Computed values

Within r2SCAN meta-GGA, Ti6CON in P42nm is found to have a ΔHf of -1.4 eV per atom.
Within DFT (PBEsol), the (100) surface plane of MgAg2GeTe4 in I-42m (t_film = 6.3 Å) is found to have an ionization potential (IP) of 5.4 eV.
Ba5BiSbO2 in Cm was studied in PBEsol+D3, where its harmonic average of the effective mass of holes over crystal directions equals 0.924 m₀ and its energy of mixing ΔE_mix (reference states: Ba5Bi2O2 and Ba5Sb2O2, both in space group C2/m) equals 0.530 meV/atom.
Within DFT-LDA, substitutional Cd on the In site (Cd_In) (site 1 of 2) in Y9In3O2 in P-3m1 (1 of 6 replaced) is found to have a mean density of states in a window of roughly ±0.4 eV centred on EF of 0.778 states/eV per atom.